DFT results

HSE06-D3(BJ)//r2SCAN+rVV10 with a ωB97M-V cluster correction run on β-Si₃N₄(0001) with 6.0 × 10¹⁴ Si-H and 6.0 × 10¹⁴ NH cm⁻², etch step (*N)2(*NH)SiH + HF(g) + HF(g) → (*N)2SiHF···*NH2 + HF(g) (HF adding across the Si-N back bond (to *NH), with a second HF as the proton's relay), 1.50 nm² cell (remark: r2SCAN+rVV10 missed its lab check on barriers) finished: activation energy from the adsorbed state = 0.57 eV, E_TS (relative to separated reactants) = -0.29 eV, reverse barrier from the adsorbed products = 0.15 eV, overall reaction barrier, taken as the greatest climb from any state to a later one on the energy profile including desorption = 0.91 eV
HSE06-D3(BJ)//r2SCAN+rVV10 run on slab of Ge(100)-(2×1) with one OH and one H bonded to every dimer, OH lining one side of the row and H the other, etch step (*Ge)2(*GeH)Ge(OH) + HF(g) + H2O(g) → (*Ge)2GeF(OH) + *GeH2 + H2O(g) (HF breaking the Ge-Ge dimer bond, with H2O as the proton's relay), at the Ge that starts bonded to O at 1.80, Ge at 2.44, Ge at 2.45 and Ge at 2.51 Å, whose 2.51 Å bond breaks, 1.28 nm² cell (remark: r2SCAN+rVV10 missed its lab check on barriers; a higher saddle may lie on the way) finished: activation energy from the adsorbed state = 2.19 eV, E_TS (relative to separated reactants) = 0.72 eV, reverse barrier from the adsorbed products = 1.68 eV
rev-vdW-DF2//r2SCAN+rVV10 run on amorphous SiO₂ surface with 1.4 free OH/nm², etch step (*O)SiF3 + HF(g) + HF(g) → *OH + HF(g) + SiF4(g) (HF breaking the last Si-O back bond, with a second HF as the proton's relay; once the site has reacted with 2 HF), at the Si that starts bonded to F at 1.56, F at 1.57, F at 1.58 and O at 1.59 Å, whose 1.59 Å bond breaks, 1.45 nm² cell (remark: r2SCAN+rVV10 missed its lab check on barriers; a higher saddle may lie on the way; one patch of a glass that a learned potential made; one site of one small amorphous model; the surface is metastable, as it has a lower form) finished: activation energy from the adsorbed state = 0.99 eV, E_TS (relative to separated reactants) = -0.13 eV, reverse barrier from the adsorbed products = 0.65 eV, overall reaction barrier, taken as the greatest climb from any state to a later one on the energy profile including desorption = 1.16 eV